W on Hf's site in HfZrO4 in Pc (net spin 1 μB at charge -5 and 0 μB at charge -6) was studied in HSE06 hybrid DFT (remark: one charge is never the lowest (negative U); the same atoms are lower as another defect; a lower electronic state was found; an unsure charge correction; such energies were too low in their lab check), where its vertical photoionization energy (electron release from charge -6) equals 1.18 eV.